Calculated properties

rhombohedral Cd1 Hg2 Se5 Zn2 in R3m, 12% unlike-species pairs, R3m ordering
functional: HSE06
remark: doubtful: it includes the strain energy of another functional's geometry
E_rel (reference: R3m ordering, 0% unlike pairs): -0.355 meV atom⁻¹